DFT results

crystal & case & method & remark & energy change on filling the oxygen vacancy from ½F$_{2}$ (charge 0 before and +1 after, Fermi level at the conduction band edge, negative if favourable) [eV] & energy change on filling the oxygen vacancy from ½F$_{2}$ (charge +2 before and +1 after, Fermi level at the conduction band edge, negative if favourable) [eV] \\
\hline
F on O's site in amorphous InGaZnO4 (cooled at 3 K/ps) & at an O site originally bonded to Ga at 1.84 Å, In at 2.06 Å, In at 2.12 Å & r2SCAN & a learned potential made the glass; not checked against measurements; one site in one model & -4.59 & -4.28 \\